Calculated properties

At the r²SCAN+rVV10 level, Ca1 Cl6 H2 (#15) shows a minimum H–Cl interatomic distance of 1.32 angstrom, a nearest-neighbour Cl–Cl distance of 2.02 angstrom and a minimum Ca–Cl interatomic distance of 2.71 angstrom. According to DFT (r2SCAN), Al4 Ga1 Mo1 (#36) has a density of states at the Fermi level of 0.28 per eV per atom. At the DFT (r2SCAN) level, full-Heusler Rh2MnSi shows a Fermi-level DOS projected onto Rh 4d orbitals (per eV per Rh atom) of 0.29, a Fermi-level DOS projected onto Mn 3d orbitals (per eV per Mn atom) of 0.095 and a Fermi-level DOS projected onto Si 3p orbitals (per eV per Si atom) of 0.24. At the DFT (r2SCAN) level, Au5 Rh1 Sc6 (#65) shows an imaginary part of the interband dielectric function at 0.5 eV of 65, an imaginary part of the interband dielectric function at 0.75 eV of 25, an imaginary part of the interband dielectric function at 1 eV of 14, an imaginary part of the interband dielectric function at 1.25 eV of 8.2, an imaginary part of the interband dielectric function at 1.5 eV of 6.4 and an imaginary part of the interband dielectric function at 2 eV of 5.2. At the DFT (r2SCAN) level, Rb2Mg(H2P2O7)2·2H2O (#2) shows a 11 component of the elastic stiffness tensor in Voigt notation of 68.7 GPa, a 12 component of the elastic stiffness tensor in Voigt notation of 8.8 GPa, a 13 component of the elastic stiffness tensor in Voigt notation of 6.6 GPa, a 22 component of the elastic stiffness tensor in Voigt notation of 48.5 GPa, a 23 component of the elastic stiffness tensor in Voigt notation of 11.9 GPa and a 33 component of the elastic stiffness tensor in Voigt notation of 53.1 GPa. According to r²SCAN+rVV10, Au1 Br1 Se2 (#8) has a volume-specific absorption cross-section σ_abs/V of a small sphere in H₂O (400–700 nm) of 17 μm²/μm³ and a volume-specific absorption cross-section σ_abs/V of a small sphere in H₂O (700–1350 nm) of 2.8 μm²/μm³. According to DFT (r2SCAN), Sc4Pd3Ga (R-3m) has a volume-specific absorption cross-section σ_abs/V of a small sphere in H₂O (400–700 nm) of 26 μm²/μm³ and a volume-specific absorption cross-section σ_abs/V of a small sphere in H₂O (700–1350 nm) of 8.2 μm²/μm³. According to DFT (r2SCAN), skutterudite Co2Sn3Se3 has an electron mass m* in the basal (ab) plane of 1.4 m_0 and an electron mass parallel to the c-axis of 0.82 m_0. According to DFT (r2SCAN), Ca2 Ir2 Mg1 (#71) has an average atomic basin volume of calcium from Bader analysis of 14.1 Å3, an average atomic basin volume of magnesium from Bader analysis of 7.8 Å3 and an average atomic basin volume of iridium from Bader analysis of 35.7 Å3. According to DFT (r2SCAN), LiAsF6·H2O (#74) has a hydrostatic bulk modulus of 23.9 GPa. According to r²SCAN+U, YCrO4 (I41/a) has an electron density-of-states effective mass of 2.4 m_0, an effective conduction band density of states (300 K) of 9.3e+19 cm⁻³, a gap to the next-higher conduction band in the same spin channel of 0.97 eV, a valence-band hole effective mass of 6.0 m_0, a m_dh* of 13 m_0 and an effective DOS N_v (T = 300 K) of 1.2e+21 cm⁻³. According to r²SCAN+rVV10, Ca1 Ce2 Rb2 Se6 (#12) has a volume of 33.8 A^3/atom. According to DFT (r2SCAN), BaPt4Ga6 (P-6m2) has a Fermi-level DOS including spin-orbit effects of 0.36 per eV per atom. At the r²SCAN+rVV10 level, CsLiCeTe3 (P21/m) shows a volume of 38.2 A^3/atom. At the DFT (r2SCAN) level, Y2Ni2Ge (C2/c) shows a 11 component of the elastic stiffness tensor in Voigt notation of 159 GPa, a 12 component of the elastic stiffness tensor in Voigt notation of 74.4 GPa, a 13 component of the elastic stiffness tensor in Voigt notation of 81.7 GPa, a 22 component of the elastic stiffness tensor in Voigt notation of 138 GPa, a 23 component of the elastic stiffness tensor in Voigt notation of 84.4 GPa and a 33 component of the elastic stiffness tensor in Voigt notation of 151 GPa. At the r²SCAN+rVV10 level, As9 Ba7 Ga4 (#59) shows a barium 5p occupation number per atom of 6.0, an E_F-referenced center of mass of the occupied Ba 5p partial DOS of -13.46 eV, a gallium 4s occupation number per atom of 1.1, an E_F-referenced center of mass of the occupied Ga 4s partial DOS of -7.10 eV, a gallium 4p occupation number per atom of 2.0 and an arsenic 4s occupation number per atom of 1.7.